compound, case, method, remark, "log10 of the equilibrium site occupancy (fraction of sites) by the intact molecule at 250 °C, neglecting reactions"
"methylated amorphous SiO2 (a model of SiOCH), with 2.8 Si-CH3 and 1.4 OH per nm²", "methanesulfonic acid adsorbed, 1.45 nm² cell, gas at 10 Pa", transition-state theory on optB88-vdW//r2SCAN+rVV10, not checked against measurements; one patch of a glass that a learned potential made; the slab may have a lower form, -3.7